{"compound": "amorphous Ga-Zn oxide (Ga:Zn = 2:1)", "system": "O atom (neighbours Ga at 1.82 Å (which has 4 O), Ga at 1.89 Å (5 O), Ga at 2.00 Å (5 O)), defect-free, quenched sample 8, 1 eV broadening, energy scale calibrated to ZnO's measured peak", "method": "LAK with a full core hole on r²SCAN geometries", "remark": "such values missed their lab check; a learned potential made the glass", "onset of the O K-edge absorption (where the cross-section reaches 0.25 Mb) [eV]": 532.14, "centroid of the O K-edge absorption (over 528 to 548 eV) [eV]": 539.34, "peak energy of the O K-edge absorption (1st of 3 peaks) [eV]": 534.4, "peak energy of the O K-edge absorption (2nd of 3 peaks) [eV]": 538.1, "peak energy of the O K-edge absorption (3rd of 3 peaks) [eV]": 540.6}
{"compound": "entrance-channel complex of the gas-phase WBr5 + N2H4 → W(NH2NH)Br4 + HBr protolysis", "system": "multiplicity: doublet", "method": "PBE0-D3(BJ)//ωB97X-D3(BJ)", "remark": "not checked against measurements; strong spin-orbit coupling is left out", "enthalpy at 298 K relative to the separated reactants [kJ/mol]": -124.1}
{"compound": "AlN (wurtzite), Li content 2.08% and Si content 4.17% of cation sites", "system": "stress-free, single Al45Si2LiN48 special quasirandom structure, collective polarization reversal through the hexagonal-BN-like intermediate", "method": "r²SCAN+rVV10", "mean travel of the anions relative to the cations [Å]": 1.173, "effective charge of an anion over its travel [e]": -2.97}
{"compound": "pristine (10-10) facet of Ru", "system": "ordered monolayer of the carboxylic acid C9H18O2 (R-COOH → RCOO* + ½ H2, R = octyl), areal density 4.36 nm⁻², 1-molecule supercell", "method": "rev-vdW-DF2", "remark": "this kind of calculation missed its lab check; such tilts were far too large", "tilt of the tails from the surface normal [degrees]": 41}
{"compound": "acid hydrolysis of the Si–N bond in the silicon nitride cluster model Si(NH2)2(OH)-NHSiH3 by H3O⁺ in aqueous solution", "system": "associative attack at 1 molar etchant, with 4 more water molecules included explicitly", "method": "LC-ωPBE-D3(BJ)/SMD//B3LYP-D4", "remark": "this method missed its lab check", "Gibbs energy of the reactant complex relative to the separated reactants (25 °C) [kJ/mol]": -23.6, "Gibbs energy of the first transition state relative to the separated reactants (Si-O forms, 25 °C) [kJ/mol]": -5.5, "Gibbs energy of the first intermediate relative to the separated reactants (adduct, 25 °C) [kJ/mol]": -25.9, "Gibbs energy of the second intermediate relative to the separated reactants (adduct, 25 °C) [kJ/mol]": -12.8, "Gibbs energy of the third intermediate relative to the separated reactants (adduct, 25 °C) [kJ/mol]": -72.7, "Gibbs energy of the fourth transition state relative to the separated reactants (Si-O forms, 25 °C) [kJ/mol]": -20.6}
{"compound": "WCl6* on Si-terminated tetragonal WSi2(112) with H* preadsorbed at 7.2 nm⁻²", "system": "cell cross-section 1.24 nm^2", "method": "RPBE//rev-vdW-DF2", "remark": "the same calculation in rev-vdW-DF2 missed its lab check on clean surfaces; the layer rearranges into a higher form than its reference, and a lower one may exist; a ligand has nearly left the adsorbed molecule", "adsorption energy (negative if bound) [eV]": -0.67}
{"compound": "N in place of O near the interface of amorphous SiO2 atop amorphous InGaZnO4 in model 2", "system": "3.5 angstroms inside the InGaZnO4 (amorphous) from interface 2", "method": "TASK", "remark": "one site in one model; one charge is only metastable; the glass itself may hold the carrier; includes a wider rearrangement of the stack; an unsure charge correction; its depth differs with its charge; the same calculation in HSE06 missed its lab check", "transition level above valence band of amorphous InGaZnO4 (+5/+3) [eV]": -0.07, "transition level above valence band of amorphous InGaZnO4 (+4/+3) [eV]": -0.69}
{"compound": "chlorine-passivated Si(111) surface with one Cl per outermost Si atom", "system": "Xe atom (no bond to the surface) of reacted XeF2 (split into Xe (with no bond to the surface) and 2 × F (on Si)), areal coverage of 0.87 per square nanometer", "method": "r²SCAN+rVV10", "remark": "other products may be lower", "height above the adsorbate-free surface's top heavy atom [Å]": 3.3}
{"compound": "corundum (alumina)", "system": "C_Al-V_O associate, N↑ − N↓ equivalent to 1 μB at q = 0 and 2 μB at q = -1", "method": "r²SCAN + one-dimensional multiphonon theory with HSE06 coupling", "remark": "it has rearranged away from the named sites; one charge is never the lowest (negative U); the same atoms are lower as another defect; a lower electronic state was found; the carrier changes its orbital on the way; one vibration describes it poorly; from an extrapolated curve; such values missed their lab check badly, and real capture can be far faster", "direct multiphonon capture cross-section at 300 K (electron capture at charge 0) [cm²]": 4.9e-14}
{"compound": "a-CaMgSi2O6", "system": "reaction Mg-O + HF → Mg-F + H-O of one molecule with one Mg-O bond, one 1.92-Å bond chosen as typical, the Mg under attack bonded to 4 O, the departing O to 1 Si, 1 Mg and 1 Ca at 128° and 133° to that bond", "method": "r²SCAN+rVV10", "remark": "this method missed its lab check on reaction energies; a learned potential made the glass; other bonds change too; the search is unsure in glasses with a metal; the molecule falls apart with no barrier; the attacked bond doesn't fully break", "reaction energy (from the free gas and the empty glass, negative if favourable) [eV]": -0.46}
{"compound": "adlayer of dmbd on Al/Ru-terminated RuAl(110)", "system": "1.01 nm² cell, dmbd: 2,3-dimethylbutadiene", "method": "r²SCAN+rVV10//rev-vdW-DF2", "remark": "not checked against measurements; at best metastable in rev-vdW-DF2; a forced packing, past saturation; the slab's lower magnetic state isn't used", "mean adsorption energy per adsorbate (negative if bound) (4.9 per nm²) [eV]": -0.09}
{"compound": "substitutional Ti_Hf in an a-HfO2/a-SiO2 stack between TiN(001) electrodes with an O excess of 1.7 nm⁻²", "system": "11.4 Å from the electrode's outer plane at interface 1 (with the amorphous HfO2) and 0.8 Å from the boundary between the oxides, in the amorphous HfO2, at a site bonded to 6 O, 8.6×10¹³ per cm²", "method": "r²SCAN", "remark": "one site in one model; includes a wider rearrangement of the stack; not checked against measurements", "formation energy at the electrode's Fermi level (against hcp Ti and hcp Hf) [eV]": 0.51}